Computed values

Calculations on LiMgPtSb (space group F4̄3m) with r2SCAN yield an average volume per atom of 17.0 Å³/atom.

Calculations on CaPbSn (space group R3m) with r2SCAN yield an average volume per atom of 32.7 Å³/atom.

Calculations on CaRhH₇ (space group Cm) with r2SCAN yield an average volume per atom of 9.4 Å³/atom.

Calculations on ThRh3B2 (space group P6/mmm) with r2SCAN yield an average volume per atom of 13.6 Å³/atom.